Simulation summary

initially unpassivated molybdenum (100) surface with sulfur adsorbed to an areal density of 5.1 atoms/nm², simulation cell with a 0.79 nm² cross-section parallel to the surface by r2SCAN+rVV10 (remark: from a provisional projection; r2SCAN+rVV10's magnetism here may be an artefact) => mean ICOHP of the intact back bonds to Mo before the modification (surface Mo bonded to 2 S of the added atoms) -2.18 eV, mean ICOHP of the intact back bonds to Mo after the modification (surface Mo bonded to 2 S of the added atoms) -1.68 eV